DFT results

With DFT (r2SCAN), we obtain for Dy2O2(SO4) (C2/c) an elastic constant (C44) of 85.1 GPa, an elastic constant (C55) of 48.3 GPa, an elastic constant (C66) of 45.1 GPa, an elastic constant (C15) of -12.5 GPa, an elastic constant (C25) of 14.0 GPa and an elastic constant (C35) of 4.9 GPa.
Calculations on tetragonal SrY2PdO5 (P4/mbm) with DFT (r2SCAN) yield an elastic constant (C11) of 216 GPa, an elastic constant (C12) of 115 GPa, an elastic constant (C13) of 86.6 GPa, an elastic constant (C33) of 289 GPa, an elastic constant (C44) of 29.6 GPa and an elastic constant (C66) of 86.0 GPa.
Calculations on Ca2Au3Sn (Pmm2) with DFT (r2SCAN) yield an elastic constant (C44) of 13.9 GPa, an elastic constant (C55) of 24.9 GPa and an elastic constant (C66) of 23.0 GPa.
With DFT (r2SCAN), we obtain for tetragonal HfMnRh2 (P4/mmm) an elastic constant (C11) of 280 GPa, an elastic constant (C12) of 111 GPa, an elastic constant (C13) of 164 GPa, an elastic constant (C33) of 263 GPa, an elastic constant (C44) of 101 GPa and an elastic constant (C66) of 103 GPa.
Calculations on monoclinic CaYP7O20 (C2/c) with DFT (r2SCAN) yield an elastic constant (C11) of 96.5 GPa, an elastic constant (C12) of 35.3 GPa, an elastic constant (C13) of 9.4 GPa, an elastic constant (C22) of 78.4 GPa, an elastic constant (C23) of 26.8 GPa and an elastic constant (C33) of 75.6 GPa.
With DFT (r2SCAN), we obtain for triclinic KScHBP2O9 (P-1) an elastic constant (C44) of 43.3 GPa, an elastic constant (C55) of 37.0 GPa, an elastic constant (C66) of 45.0 GPa, an elastic constant (C14) of -12.8 GPa, an elastic constant (C15) of 2.3 GPa and an elastic constant (C16) of -1.4 GPa.
Calculations on Gd5Y11O24 (P1) with DFT (r2SCAN) yield an elastic constant (C44) of 65.8 GPa, an elastic constant (C55) of 59.6 GPa, an elastic constant (C66) of 59.6 GPa, an elastic constant (C14) of -0.3 GPa, an elastic constant (C15) of 0.0 GPa and an elastic constant (C16) of -0.3 GPa.
Calculations on AlSiAsSe (P3m1) with r2SCAN+rVV10 yield an elastic constant (C11) of 125 GPa, an elastic constant (C12) of 28.6 GPa, an elastic constant (C13) of 11.0 GPa, an elastic constant (C33) of 27.6 GPa, an elastic constant (C44) of 7.4 GPa and an elastic constant (C14) of -4.4 GPa.